Simulation summary

Q: What does TASK give for AlOF (No. 14)?
A: The theoretical excess of the least direct gap over the band gap in TASK is 0.00 eV.

Q: What does TASK give for LuTeCl (No. 12)?
A: The theoretical excess of the least direct gap over the band gap in TASK is 0.00 eV.

Task: estimate the TASK result for Ti2Fe3OsSi2 (R3m).
Answer: theoretical excess of the least direct gap over the band gap in TASK 0.02 eV

Task: estimate the TASK result for RbYO₂ (No. 166).
Answer: theoretical excess of the least direct gap over the band gap in TASK 0.17 eV

Q: What does TASK give for Li2BeCl4 (Fd-3m)?
A: The theoretical excess of the least direct gap over the band gap in TASK is 0.00 eV.

Q: What does TASK give for Cs₂CaCl₄ (No. 139)?
A: The theoretical excess of the least direct gap over the band gap in TASK is 0.10 eV.

Task: estimate the TASK result for pyrite-type MgF₂.
Answer: theoretical excess of the least direct gap over the band gap in TASK 0.00 eV

Q: What does TASK give for NaLuSnO4 (Pnma)?
A: The theoretical excess of the least direct gap over the band gap in TASK is 0.00 eV.

Q: What does TASK give for YTeCl (No. 59)?
A: The theoretical excess of the least direct gap over the band gap in TASK is 0.39 eV.

Q: What does TASK give for In₃SnBr₅ (No. 2)?
A: The theoretical excess of the least direct gap over the band gap in TASK is 0.17 eV.

Q: What does TASK give for LiBaPO4 (P63)?
A: The theoretical excess of the least direct gap over the band gap in TASK is 0.15 eV.

Task: estimate the TASK result for cubic perovskite CsCaCl₃.
Answer: theoretical excess of the least direct gap over the band gap in TASK 0.20 eV

Task: estimate the TASK result for RbIn₃Br₄ (No. 2).
Answer: theoretical excess of the least direct gap over the band gap in TASK 0.05 eV

Task: estimate the TASK result for PtSiS (No. 198).
Answer: theoretical excess of the least direct gap over the band gap in TASK 0.28 eV

Q: What does TASK give for Cs₂ZnCl₄ (No. 11)?
A: The theoretical excess of the least direct gap over the band gap in TASK is 0.00 eV.

Task: estimate the TASK result for YBO₃ (No. 167).
Answer: theoretical excess of the least direct gap over the band gap in TASK 0.00 eV

Task: estimate the TASK result for YTaON2 (Cc).
Answer: theoretical excess of the least direct gap over the band gap in TASK 0.09 eV

Task: estimate the TASK result for Sr2ZnBeF8 (I-4).
Answer: theoretical excess of the least direct gap over the band gap in TASK 0.00 eV

Q: What does TASK give for Li₂Al₃TaO₈ (No. 166)?
A: The theoretical excess of the least direct gap over the band gap in TASK is 0.00 eV.